Simulation summary

## SiH$_{3}$Cl adsorbate on the clean (0001) surface of ruthenium, coverage 0.99 per nm², reacted: split into SiCl (on Ru) and 3 × H (on Ru), 3 Si-H bonds opened
rev-vdW-DF2 results
min. d(Si–Ru), adsorbate Si to surface Ru: 2.35 angstrom

## amorphous Ta$_{2}$O$_{5}$ surface with an OH density of 4.7 nm⁻², reaction Ru(tmm)(CO)3 → Ru(tmm)(CO)2* + CO (Ru(tmm)(CO)3 = tricarbonyl(trimethylenemethane)ruthenium) at a full inhibitor layer of (dimethylamino)trimethylsilane (bound by SiMe3(NMe2) + H* → SiC3H9* + C2H7N; 3.9 per nm²), 1.27 nm² surface unit cell, gas-phase pressure of 10 Pa
transition-state theory on optB88-vdW//r2SCAN+rVV10 results
remark: not checked against measurements; from a constrained structure, not a true saddle; one patch of a glass that a learned potential made; the final products' energy is unknown; the slab has a lower form; with estimated vibrations
log₁₀ of the net reaction rate per surface site (s⁻¹) at 150 °C, side reactions ignored: -66.4
log₁₀ of the net reaction rate per surface site (s⁻¹) at 250 °C, side reactions ignored: -53.9
log₁₀ of the net reaction rate per surface site (s⁻¹) at 350 °C, side reactions ignored: -45.4

## α-cristobalite SiO2(101) with 4.9 single silanols per nm², etch step (*O)3Si(CH3) + HF(g) + H2O(g) → (*O)2SiF(CH3) + *OH + H2O(g) (HF breaking the Si-O back bond, with H2O as the proton's relay), 1.63 nm² cell
transition-state theory on RPBE//r2SCAN+rVV10 results
remark: r2SCAN+rVV10 missed its lab check on barriers; the products lie above the transition state
decadic logarithm of the barrier-crossing rate constant in s⁻¹ from the adsorbed state at 25 °C: -21.3
decadic logarithm of the barrier-crossing rate constant in s⁻¹ from the adsorbed state at 250 °C: -6.8
decadic logarithm of the barrier-crossing rate constant in s⁻¹ from the adsorbed state at 600 °C: 1.0

## Ca-Hf co-doped wurtzite AlN with 8.33% Ca and 8.33% Hf on the cation sites, (0001) thin film under -1% biaxial strain, one quasirandom Al$_{40}$Ca$_{4}$Hf$_{4}$N$_{48}$ supercell
DFT (LDA) results
remark: not checked against measurements
cell length a: 3.153 angstrom
cell parameter c: 5.044 angstrom

## the gas-phase ion-pair formation e⁻ + RuCl(CO)4 → Ru(CO)4⁺ + Cl⁻ + e⁻
r2SCAN-D4//ωB97X-D3(BJ) results
remark: not checked against measurements
0 K thermochemical threshold energy: 7.03 eV

## OH-terminated amorphous Al$_{2}$O$_{3}$ (7.2 OH nm⁻²), O atom (bonded to H and C; accepting an H bond from O, donating an H bond to O) of intact adsorbed tBuCOOH, 0.90 nm⁻² coverage
r2SCAN on r2SCAN+rVV10 geometries results
remark: one small patch, and a learned potential made the glass; the surface is metastable, as it has a lower form
ground-state QTAIM charge of O: -1.26 e
O Bader charge (core-hole state, incl. hole charge): -0.75 e
extra electrons in the adsorbate's Bader volumes with the core hole relative to the ground state (overestimate of charge transfer): 0.13

## a Si dangling bond (backed by two Si and one O) with added H near the interface of Al2O3 on Si(001), 0.6 Å into the Si from interface 2, the lower (001) face of Si against Al2O3
DFT-HSE06 results
remark: one site in one model; a lower structure may be missing; this method missed its lab check
passivation energy relative to H$_{2}$ molecules (negative if exothermic) with the Fermi level at Si midgap: -1.17 eV

## gaseous PtI4
PBE0-D3(BJ) results
remark: a species has a lower, rearranged form
shortest Pt–I bond distance between the central atom and a ligand: 2.517 angstrom
longest Pt–I distance from central atom to ligand: 2.591 angstrom
IAO atomic charge at the Pt center: 0.38 e
net Bader charge on the Pt center: 0.10 e

## amorphous-phase Ga$_{2}$O$_{3}$, O atom (bonded to 4 Ga; to 3 Ga without the defect; 2.31 Å from the defect) at an O vacancy holding one H (charge +1; as H on metal; the missing O was bonded to 3 Ga; nearest metals Ga at 1.8 Å, Ga at 2.0 Å, Ga at 2.3 Å, Ga at 3.1 Å and Ga at 3.2 Å)
DFT-r2SCAN results
remark: not checked against measurements; a learned potential made the glass; without the cell's charged background, about 0.2 eV higher per unit of positive charge; with the core hole its sign may differ
initial-state O 1s core-level binding energy shift relative to the O average in the defect-free film: -0.14 eV
initial-state O 1s core-level binding energy shift relative to the same atom in the defect-free structure: -0.01 eV

## otherwise H-covered Si(110), reaction AsH2C(CH3)3(g) → AsHC(CH3)3* + H* (dissociative adsorption) at two bonded surface atoms (bare Si and bare Si), 1.25 nm² cell
HSE06-D3(BJ)//r2SCAN+rVV10 with a ωB97M-V cluster correction results
remark: r2SCAN+rVV10 missed its lab check on barriers
forward reaction barrier from the adsorbed state: 0.87 eV
apparent barrier referenced to separated reactants: -0.47 eV
reverse barrier height E$_{b}$,rev: 1.87 eV

## hydroxylated cubic bixbyite In$_{2}$O$_{3}$(111) at a bridging OH coverage of 3.4 per nm², band of the antisymmetric deformation of CH3 bonded to Si (6 modes per cell) at the reacting site after the step O-H* + SiMe3(NMe2) → O-SiMe3* + HNMe2, in-plane cell area of 1.8 nm²
DFT-PBEsol results
remark: such values missed their lab check in r2SCAN+rVV10; the product may have lower forms
harmonic vibrational frequency (intensity-weighted average): 1386 cm-1

## monoclinic HfO2 [P21/c], Br on O's site, on the O site with 3 Hf neighbours at a mean 2.08 Å, net spin 1 μB at charge +2 and 0 μB at charge +1
DD-r2SCAN + one-dimensional multiphonon theory with HSE06 coupling results
remark: it has rearranged away from the named sites; one charge is never the lowest (negative U); the host also self-traps holes; such values missed their lab check badly, and real capture can be far faster
direct multiphonon hole capture cross-section at 300 K, charge state +1: 4.8e-17 cm²

## an adlayer of NO on Mo(110), 1.12 nm² cell
rev-vdW-DF2 results
remark: lies above a mixture of thinner and denser layers in rev-vdW-DF2
work function at a coverage of 16.0 per nm²: 6.75 eV
average Bader charge per adsorbate at a coverage of 16.0 nm⁻²: -0.52 e

## cubic aluminum monophosphide, boron incorporated on the aluminum sublattice, defect conc. 1E20/cm³, charge 0
HSE06 (partly with r2SCAN force constants) + T-matrix and Boltzmann transport results
remark: the same calculation in r2SCAN missed its lab check
lattice thermal conductivity suppression (1 − κ$_{L}$/κ$_{L}$,0) at 300 K: 34 %
defect-induced thermal resistivity at 300 K: 4.9 m K/kW

## gas-phase reaction BHBr2 → BBr2 + H
r2SCAN-D4//PBE0-D3(BJ) results
remark: not checked against measurements
Δ$_{r}$H(298 K): 409.2 kJ/mol

## Pt(111) (clean surface), 3-hexyne adsorbed, 1.07 nm² surface unit cell, gas-phase pressure of 10 Pa
transition-state theory on optB88-vdW//r2SCAN+rVV10 results
remark: not checked against measurements; its electronic state is in doubt
log10 θ$_{eq}$ of the intact molecule at 250 °C, neglecting reactions: 0.0

## gaseous TiF3Cl, name: chlorotrifluorotitanium
binary-encounter-Bethe (BEB) theory on Hartree-Fock orbitals with an ωB97M-V threshold results
remark: not checked against measurements; Hartree-Fock's electronic state may differ from DFT's
k$_{iz}$ (Maxwellian, T$_{e}$ = 2 eV): 5.2e-17 m³/s
k$_{iz}$ (Maxwellian, T$_{e}$ = 3 eV): 6.4e-16 m³/s
k$_{iz}$ (Maxwellian, T$_{e}$ = 5 eV): 5.8e-15 m³/s
k$_{iz}$ (Maxwellian, T$_{e}$ = 10 eV): 4e-14 m³/s

## isolated Al atom on TiN(111) capped with a complete layer of O on the lattice sites of the next N layer
transition-state theory on r2SCAN+rVV10 results
remark: this method missed its lab check on barriers; an idealized termination
k$_{hop}$ per path along the easiest direction (T = 25 °C): 110 s⁻¹
k$_{hop}$ per path along the easiest direction (T = 100 °C): 20000 s⁻¹
k$_{hop}$ per path along the easiest direction (T = 250 °C): 7.9e+06 s⁻¹
k$_{hop}$ per path along the easiest direction (T = 400 °C): 2.2e+08 s⁻¹

## gaseous Ta(OEt)2, name: diethoxotantalum
ωB97M-V//ωB97X-D3(BJ) results
remark: a ground state's spin is unsure
quartet–doublet electronic energy gap (E$_{Q}$ − E$_{D}$): 0.35 eV

## BH$_{3}$ adsorbed on the Co(0001) surface
r2SCAN+rVV10//rev-vdW-DF2 results
remark: the same calculation in rev-vdW-DF2 missed its lab check
E$_{ads}$ (negative if bound): -2.44 eV

## wurtzite AlN [P63mc], Be on Al's site
DD-RSH-CAM results
remark: this method missed its lab check on levels
ZPL (e⁻ capture at q = 0): 4.64 eV
relaxation energy E$_{rel}$ (electron capture, initial charge 0): 1.25 eV
avg. phonon energy (e⁻ capture at q = 0): 64 meV
lower-bound Huang-Rhys factor for capture of an electron by the defect with charge 0: 19.5
classical electron capture barrier ΔE$_{b}$ (initial charge 0): 2.29 eV
luminescence band maximum for radiative capture of an electron by the defect with charge 0: 3.39 eV

## one Bi atom on free-standing monolayer 1H-WS2 with a vacancy of one W and all its six S neighbours
HSE06+rVV10 on r2SCAN+rVV10 geometries results
remark: the same calculation in r2SCAN+rVV10 missed its lab check; the empty opening is metastable
binding strength at the deepest site, measured from the isolated atom (positive if bound): 6.85 eV
energy relative to an adatom on the pristine sheet at its deepest site: -6.53 eV

## transition state in the aqueous cleavage of the Y-O bond of Y(OH)F(H2O)-OY(OH)2(H2O) (a cluster model of Y2O3) by water, 3 further explicit waters, in pure water, hydrolysis; at this point: Y-O breaks
B3LYP-D4/C-PCM results
r(Y–O_leaving): 3.115 angstrom
absolute value of the imaginary frequency: 108 cm-1

## one Sc atom on free-standing monolayer 1H-WSe2 with one W vacancy
r2SCAN+rVV10 results
remark: not checked against measurements; a trap on the path costs more to leave; from below, a trap on the path costs more to leave; leaving the opening costs more
permeation barrier through the sheet from the upper side, relative to the adsorption site where the atom lands: 0.01 eV
out-of-plane diffusion barrier across the sheet from the bottom side, from the landing site: 0.01 eV